{"compound": "Ge(001)-(2×1):H surface, apart from the reacting sites", "system": "reaction SiF4(g) → SiF3* + F* (dissociative adsorption) at the two atoms of one dimer (bare Ge and bare Ge), 2.56 nm² cell", "method": "transition-state theory on HSE06-D3(BJ)//r2SCAN+rVV10 with a ωB97M-V cluster correction", "remark": "r2SCAN+rVV10 missed its lab check on barriers", "log₁₀ of the rate of crossing the barrier from the gas, per free site, in s⁻¹, at p = 1 Torr and T = 300 °C": -1.7, "log₁₀ of the rate of crossing the barrier from the gas, per free site, in s⁻¹, at p = 1 Torr and T = 400 °C": -1.2, "log₁₀ of the rate of crossing the barrier from the gas, per free site, in s⁻¹, at p = 1 Torr and T = 500 °C": -0.7, "common logarithm of the rate constant in s⁻¹ for the adsorbed reactant to cross the barrier at 300 °C": 5.9, "common logarithm of the rate constant in s⁻¹ for the adsorbed reactant to cross the barrier at 400 °C": 6.7, "common logarithm of the rate constant in s⁻¹ for the adsorbed reactant to cross the barrier at 500 °C": 7.3}
{"compound": "low quartz SiO2(10-10) with 7.6 vicinal silanols per square nanometre", "system": "etch step (*O)2Si(OH)2 + H2O(g) → (*O)Si(OH)3 + *OH (H2O breaking the Si-O back bond; once the site has reacted with 1 H2O), 1.31 nm² cell", "method": "transition-state theory on HSE06-D3(BJ)//r2SCAN+rVV10 with a CCSD(T) cluster correction", "remark": "r2SCAN+rVV10 missed its lab check on barriers; a higher saddle may lie on the way", "base-10 logarithm of the reaction rate in s⁻¹ per unoccupied site, starting from the gaseous reactant at 1 Torr and 25 °C": -20.8, "base-10 logarithm of the reaction rate in s⁻¹ per unoccupied site, starting from the gaseous reactant at 1 Torr and 250 °C": -11.2, "base-10 logarithm of the reaction rate in s⁻¹ per unoccupied site, starting from the gaseous reactant at 1 Torr and 600 °C": -6.0, "log10 of the rate constant in s⁻¹ for passage from the adsorbed state through the TS at 25 °C": -19.4, "log10 of the rate constant in s⁻¹ for passage from the adsorbed state through the TS at 250 °C": -5.9, "log10 of the rate constant in s⁻¹ for passage from the adsorbed state through the TS at 600 °C": 1.3}